Calculated properties

crystal, symmetry, system, method, result
ordered Ta0.25Nb0.75P, C2, (010)-plane biaxial strain: +1.5%, GGA-PBEsol, longest distance from Nb to its first shell of neighbours 2.548 Å; strain normal to the (010) plane -1.368 %
Cl2 Nb1 S2, C2/m, -2.4% axial strain in the [001] direction, PBE+D3(BJ), longest distance from Nb to its first shell of neighbours 2.876 Å; mean transverse strain 0.429 %